Simulation summary

* Sr3Hg2Sb4 (C2/m, #12): r2SCAN+rVV10 Sr-4d N(E_F) per eV per Sr atom 0.097, Hg-5d N(E_F) per eV per Hg atom 0.011, Sb-5s N(E_F) per eV per Sb atom 0.010, Sb-5p N(E_F) per eV per Sb atom 0.18
* Ba2Ag2NpS5 (C2/m, #12): r2SCAN+rVV10 electron effective mass in a direction tilted 13 degrees from the perpendicular to the ab plane 3.0 m₀, electron m* (∥ b) 5.4 m₀, electron m* at 13° relative to the a axis 8.6 m₀
* CoVAsO6 (P-31c): r2SCAN+U elastic constant C11 336 GPa, elastic constant C12 174 GPa, elastic constant C13 78.4 GPa, elastic constant C33 194 GPa, elastic constant C44 53.9 GPa, elastic constant C15 1.9 GPa
* Ba2NiAu (Amm2): r²SCAN optical reflectivity R at 450 nm 57 %, optical reflectivity R at 550 nm 54 %, optical reflectivity R at 633 nm 50 %, optical reflectivity R at 650 nm 50 %
* La3Pd2Sn7 (Cmmm, #65): r²SCAN Fermi-level density of states g(E_F) in the presence of SOC 0.34 per eV per atom
* CaLa4Sb5 (Immm, #71): r2SCAN+rVV10 Fermi-level density of states g(E_F) in the presence of SOC 0.39 per eV per atom
* Pr2Ni3Ge5 (Ibam): r²SCAN cell volume per atom 17.3 Å3/atom
* KAuBrCl2 (C2/m, #12): HSE06 calculated band gap 1.61 eV